{"compound": "TiTa4W3", "space_group": "Pmmm", "method": "r2SCAN meta-GGA", "ε_2 at 0.5 eV excluding the intraband (Drude) term": 105, "ε_2 at 0.75 eV excluding the intraband (Drude) term": 73, "ε_2 at 1 eV excluding the intraband (Drude) term": 47, "ε_2 at 1.25 eV excluding the intraband (Drude) term": 23, "ε_2 at 1.5 eV excluding the intraband (Drude) term": 17, "ε_2 at 2 eV excluding the intraband (Drude) term": 15}
{"compound": "Sc2RuGeSi", "space_group": "#12", "method": "r2SCAN meta-GGA", "ε_2 at 0.5 eV excluding the intraband (Drude) term": 35, "ε_2 at 0.75 eV excluding the intraband (Drude) term": 34, "ε_2 at 1 eV excluding the intraband (Drude) term": 28, "ε_2 at 1.25 eV excluding the intraband (Drude) term": 22, "ε_2 at 1.5 eV excluding the intraband (Drude) term": 19, "ε_2 at 2 eV excluding the intraband (Drude) term": 17}
{"compound": "Mg8RuIr2", "space_group": "Immm", "method": "r2SCAN meta-GGA", "ε_2 at 0.5 eV excluding the intraband (Drude) term": 58, "ε_2 at 0.75 eV excluding the intraband (Drude) term": 43, "ε_2 at 1 eV excluding the intraband (Drude) term": 28, "ε_2 at 1.25 eV excluding the intraband (Drude) term": 23, "ε_2 at 1.5 eV excluding the intraband (Drude) term": 23, "ε_2 at 2 eV excluding the intraband (Drude) term": 22}
{"compound": "Y3Co4B4N3", "space_group": "#139", "method": "r2SCAN meta-GGA", "ε_2 at 0.5 eV excluding the intraband (Drude) term": 22, "ε_2 at 0.75 eV excluding the intraband (Drude) term": 22, "ε_2 at 1 eV excluding the intraband (Drude) term": 29, "ε_2 at 1.25 eV excluding the intraband (Drude) term": 31, "ε_2 at 1.5 eV excluding the intraband (Drude) term": 22, "ε_2 at 2 eV excluding the intraband (Drude) term": 14}